First-principles data

## Cd2GeSe4 [I-42m, no. 121], (101) slab, film thickness 21.0 Å
r2SCAN+rVV10 results
conduction band minimum below the vacuum level: 4.4 eV

## GdFe5 [P6/mmm, no. 191], neutral Fe monovacancy (V_Fe) (6-fold site), 36 atoms per supercell
DFT (PBEsol) results
density of states within about 0.4 eV of the Fermi energy: 1.086 states/eV per atom
spin polarization ratio near the Fermi energy: -6.41 %
M_tot per cell: 9.837 Bohr magnetons
largest single-site spin moment (m_max): 7.138 Bohr magnetons

## Y6Ga2Al [P-62m, no. 189]
SOGGA results
density of states within about 0.4 eV of the Fermi energy: 1.307 states/eV per atom

## FeCo3Al2 [P4/mmm, no. 123]
hybrid DFT (HSE06) results
density of states within about 0.4 eV of the Fermi energy: 0.167 states/eV per atom
spin polarization ratio near the Fermi energy: 31.59 %
largest single-site spin moment (m_max): 3.236 Bohr magnetons

## TaPt [Cmcm, no. 63], (110) slab, film thickness 8.1 Å
DFT (PBEsol) results
E_vac − EF: 4.3 eV

## PdPt5B4 [C2]
MS-B86bl results
formation energy per atom: -0.2 eV/atom

## PdNi5 [P-3m1, no. 164]
r2SCAN+rVV10 results
magnetic moment per atom: 0.7 μ_B/atom

## MgCdHg3Te5 [Imm2], (010) surface, 9.2 Å film
hybrid DFT (HSE06) results
ionization potential: 5.6 eV

## InBiS2 [Cm]
r2SCAN+rVV10 results
cell length a: 6.937 Å
b: 4.005 Å
c lattice constant: 8.048 Å
calculated density: 6.016 g cm⁻³
average distance from each atom to its closest neighbor: 2.839 Å
average distance between Bi and its 6 nearest neighbours: 2.841 Å

## K4LiAg3Ti2S8 [P1]
DFT (r2SCAN) results
optical transition energy (median): 4.760 eV
excess enthalpy over a mechanical mixture of P1 K2Ag2TiS4 and P1 K2Li2TiS4: -5.228 meV atom⁻¹

## WFeIr2 [I4/mmm, no. 139], (100) slab, film thickness 3.8 Å
DFT (PBEsol) results
E_vac − EF: 5.1 eV

## ordered K0.5Li0.5CuCl2 [I222, no. 23], (001) slab, film thickness 8.0 Å
MACE-MPA-0+D3(BJ) (machine-learned potential) results
surface formation energy: 0.2 J m⁻²

## Mg3La, (0001) surface slab, with a thickness of about 8 Å
DFT (PBEsol) results
E_vac − EF: 3.3 eV

## ordered InTe0.5Se0.5 [Cm, no. 8], freestanding sheet, 4L
HISS results
calculated direct band gap: 2.032 eV
hole conductivity effective mass (directional harmonic mean): 1.654 m₀

## Y2PtSi [Amm2, no. 38], (010) slab, film thickness 4.0 Å
PET-OMAD-S (machine-learned potential) results
surface formation energy: 1.3 J m⁻²

## HfTa2TiSe8 [Cm], sheet, 2 layers
rVV10 results
density of states within about 0.2 eV of the Fermi energy: 0.492 states/eV per atom

## InGa5Te4S2 [Cm, no. 8], freestanding sheet, 3L
DFT (LDA) results
remark: doubtful
ionization potential: 5.4 eV

## Cs2PbF6 [P-3m1, no. 164]
DFT (r2SCAN) results
average volume per atom: 20 Å³ per atom

## RbAuSe [Cmcm, no. 63], (100) slab, film thickness 6.8 Å
hybrid DFT (HSE06) results
surface formation energy: 0.2 J m⁻²

## YIn2Sc3Pd6 [Immm, no. 71]
r2SCAN+D3(BJ)-ATM results
average volume per atom: 18 Å³ per atom

## Na2MgSnSe4 [I-4], Li substituting for Na (site 1 of 2), 1 in 8
DFT (PBEsol) results
calculated largest Eg near the Fermi energy: 1.717 eV
calculated HOMO-LUMO energy gap ΔEHL: 1.717 eV

## ordered Mg0.375Cd0.25Zn0.375Se [Pm, no. 6], substitutional Sb on the Se site (Sb_Se) (site 7 of 8), 1/16 substitution
DFT (r2SCAN) results
cell length a: 7.194 Å
b: 4.160 Å
c lattice constant: 14.05 Å
average of the 4 shortest interatomic distances from the doping site: 2.755 Å
relative change in mean atomic volume: 1.493 %

## Al3PSb2 [Pm, no. 6]
DFT (r2SCAN) results
cell length a: 7.275 Å
b: 4.201 Å
c lattice constant: 10.26 Å

## Sr4SbAs [P4/mmm]
r2SCAN+D3(BJ)+SOC results
density of states within about 0.4 eV of the Fermi energy: 0.460 states/eV per atom

## Rb4I3BrF4 [Amm2, no. 38]
DFT (PBEsol) results
formation energy per atom: -1.9 eV/atom

## SrGaSb [Pnma, no. 62]
PET-OMAD-S (machine-learned potential) results
average volume per atom: 29 Å³ per atom

## ordered Sn0.4Ge0.3Si0.3 [Imm2, no. 44]
SevenNet-0 (machine-learned potential) results
K0: 50 GPa

## SnPtS2Se2 [Cm]
DFT (LDA) results
CBM effective mass: 0.38 m₀

## BaDy2NiO5 [Immm, no. 71]
hybrid DFT (HSE06) results
largest single-site spin moment (m_max): 4.933 Bohr magnetons

## Mg6In2N [P4/mmm, no. 123], neutral N monovacancy (V_N), 36 atoms per supercell
DFT (r2SCAN) results
mean outward relaxation of the nearest neighbours around the defect: 0.078 Å
largest displacement of a host atom: 0.103 Å

## SrCrO4 [I41/a], (001) surface, 6.1 Å film
DFT (PBEsol) results
conduction band minimum below the vacuum level: 4.4 eV

## perovskite YGaO3 [Pnma], C substituting for O (4-fold site), 1 in 24
r2SCAN+D3(BJ) results
M_tot per cell: 2 Bohr magnetons
largest single-site spin moment (m_max): 1.091 Bohr magnetons